Calculated properties

compound & symmetry & theory & V/N [Å^3/atom] \\
\hline
Ge6Ni & R-3m, #166 & r²SCAN & 20.3 \\
Nb2O4Ti & P-1, #2 & r2SCAN+U & 12.2 \\